Computed values

r2SCAN run on Al3Cu2Ir2Ni (space group Cmm2), Pt substitutional on Ni (PtNi), 1 out of 4 finished: substitution energy E_sub = -0.35 eV
PBEsol run on AgAu4Ba2Zn3 (space group C222), K substitutional on Ba (KBa), 1 out of 6 finished: substitution energy E_sub = 1.54 eV
HSE06 run on AuCu4La2Si3 (space group C222), Al substitutional on Si (AlSi) (5-fold site), 1 out of 9 (remark: doubtful: it includes the strain energy of another functional's geometry) finished: substitution energy E_sub = 0.56 eV
HSE06 run on mullite-type Al4Bi2O9, H substitutional on O (HO) (site 3 of 4), 1 out of 18 (remark: doubtful: it includes the strain energy of another functional's geometry) finished: substitution energy E_sub = 6.11 eV
PBEsol run on ZrAgAl (space group P63/mmc), Zn substituting for Al, 1 in 12 finished: substitution energy E_sub = 0.32 eV
SOGGA run on InSb (space group P3m1), Pd substitutional on In (PdIn), 1 out of 18 (remark: doubtful) finished: substitution energy E_sub = 0.68 eV
r2SCAN+D3(BJ) run on S3Zr (space group P21/m), Cu substitutional on S (CuS) (site 1 of 3), 1 out of 24 finished: substitution energy E_sub = 1.48 eV
PBEsol run on GeSiW (space group P4mm), Ga substitutional on Si (GaSi) (next to 1 Ge, 4 Si and 5 W), 1 out of 16 finished: substitution energy E_sub = 0.54 eV
HSE06 run on Au2Cu13 (space group P-1), Cd substituting for Au, 1 in 4 finished: substitution energy E_sub = 0.30 eV
r2SCAN+rVV10 run on ordered Mg0.5Cd0.5Te (space group Cm), Zn substitutional on Cd (ZnCd) (site 1 of 2), 1 out of 12 (remark: doubtful: it includes the strain energy of another functional's geometry) finished: substitution energy E_sub = 0.06 eV
HSE06 run on C3Mg2 (space group C2/m), B substitutional on C (BC) (5-fold site), 1 out of 36 finished: substitution energy E_sub = 1.55 eV
PET-OMat-S (machine-learned potential) run on BiGeTe3 (space group P-1), As substitutional on Ge (AsGe), 1 out of 6 finished: substitution energy E_sub = 0.19 eV